{"formula": "Pd5Ni4", "sg": "Immm", "xc": "PBEsol", "mean density of states in a window of roughly ±0.2 eV centred on EF [states/eV per atom]": 1.607, "electron spin polarization in an energy window around EF [%]": -74.78, "largest local magnetic moment (spin contribution) [μ_B]": 0.799}